Simulation summary

## Al in Cu
r²SCAN results
SFE change per unit solute content: -4.270 mJ/m² per at.%
stacking-fault formation energy per unit area in the pure metal: 51.074 mJ/m²
solute misfit volume: 2.638 Å^3

## Ru with Na in solid solution
r²SCAN results
SFE change per unit solute content: -52.553 mJ/m² per at.%
stacking-fault formation energy per unit area in the pure metal: 702.062 mJ/m²
solute misfit volume: 3.106 Å^3

## Ru with Mg in solid solution
r²SCAN results
SFE change per unit solute content: -41.889 mJ/m² per at.%
stacking-fault formation energy per unit area in the pure metal: 702.062 mJ/m²
solute misfit volume: 2.430 Å^3

## Ru with I in solid solution
r²SCAN results
SFE change per unit solute content: -46.868 mJ/m² per at.%
stacking-fault formation energy per unit area in the pure metal: 702.062 mJ/m²
solute misfit volume: 7.197 Å^3

## Ti with Ag in solid solution
r²SCAN results
SFE change per unit solute content: -13.291 mJ/m² per at.%
stacking-fault formation energy per unit area in the pure metal: 349.498 mJ/m²
solute misfit volume: -0.794 Å^3

## Cu with Mo in solid solution
r²SCAN results
SFE change per unit solute content: 0.808 mJ/m² per at.%
stacking-fault formation energy per unit area in the pure metal: 51.074 mJ/m²
solute misfit volume: 5.629 Å^3

## Cu with Os in solid solution
r²SCAN results
SFE change per unit solute content: 1.436 mJ/m² per at.%
stacking-fault formation energy per unit area in the pure metal: 51.074 mJ/m²
solute misfit volume: 3.760 Å^3

## Cu with Be in solid solution
r²SCAN results
SFE change per unit solute content: -2.204 mJ/m² per at.%
stacking-fault formation energy per unit area in the pure metal: 51.074 mJ/m²
solute misfit volume: -2.802 Å^3

## Ag with Sc in solid solution
r²SCAN results
SFE change per unit solute content: 0.117 mJ/m² per at.%
stacking-fault formation energy per unit area in the pure metal: 18.212 mJ/m²
solute misfit volume: 3.355 Å^3